r²SCAN gives a dilute Mg solute in TiTaC2 (P4/mmm) a solution energy of Mg on the C site of 5.30 eV, a solution energy of Mg on the C site at saturation of 5.30 eV and a volume change per Mg atom substituting for C of 11.7 Å^3.